DFT results

α-ditantalum carbide (10-10) surface [P-3m1], film thickness 13.5 Å | PET-OMat-S (machine-learned potential) | surface energy: 3.24 J/m2
KC (100) surface [Immm], film thickness 7.0 Å | PBE+D3 (remark: doubtful: it includes the strain energy of another functional's geometry) | surface energy: 0.41 J/m2
PdNi3GeSi (010) surface [P21/m], film thickness 7.5 Å | PBE | surface energy: 1.63 J/m2
orthorhombic palladium monogermanide (010) surface, film thickness 7.1 Å | PBEsol (remark: doubtful: it includes the strain energy of another functional's geometry) | surface energy: 1.29 J/m2
PtNiSi2 (100) surface [Pmn21], film thickness 7.0 Å | r2SCAN (remark: doubtful: it includes the strain energy of another functional's geometry) | surface energy: 1.72 J/m2
Ta5NbC6 (100) surface [C2/m], film thickness 4.7 Å | PBEsol | surface energy: 3.80 J/m2
TlBS3 (010) surface [P21/c], film thickness 17.6 Å | r2SCAN | surface energy: 0.09 J/m2
TaNb2WO8 (010) surface [Cmm2], film thickness 3.5 Å | PBE (remark: doubtful: it includes the strain energy of another functional's geometry) | surface energy: 1.34 J/m2